formula  space group  method  bulk modulus [GPa]
Ag2CdSnTe4  I-42m, tetragonal  r²SCAN+rVV10  44